## a Si dangling bond (backed by two Si and one O) near the interface of HfO2 on Si(001), 0.4 Å into the Si from interface 1, the upper (001) face of Si against HfO2, total charge 0, reaction: Si• + HF → Si-F + H
r2SCAN+rVV10 results
remark: one path at one site in one model; the released atom ends up bonded, not free; an end point may not be fully relaxed; more than one step, with one saddle converged; not checked against measurements
E<sub>TS</sub> relative to neutral DB + HF(g): 0.00 eV